formula  symmetry  system  functional  remark  result
orthorhombic Hf2IrPtCu2Al2  Pmmm  -  MS0  -  density of states within about 0.4 eV of the Fermi level 0.396 states/eV per atom
tetragonal LaRhNiSnSb  P4/nmm  -  PET-OMat-S (machine-learned potential)  -  elastic constant C44 54.82 GPa; Poisson's ratio (Hill average) 0.322; longitudinal speed of sound in a polycrystal 4.300 km/s; transverse speed of sound in a polycrystal 2.203 km/s; elastic Debye temperature 266.6 K
cyclohexasulfur (S)  -  (0001)-plane biaxial strain: +2.25%, cell clamped out of plane  MGGAC  doubtful  hole mass (harmonic mean over directions) 2.988 m_e
orthorhombic BaHfSe3  Amm2  -  SCAN  -  hole mass (harmonic mean over directions) 0.482 m_e; median energy of the optical transitions 3.578 eV